Computed values

formula, space group, functional, longitudinal acoustic velocity (polycrystalline average) [km/s], polycrystalline transverse sound velocity [km/s], Debye characteristic temperature from elastic data [K]
MnNiSn, F-43m, SevenNet-0 (machine-learned potential), 3.854, 1.675, 218.8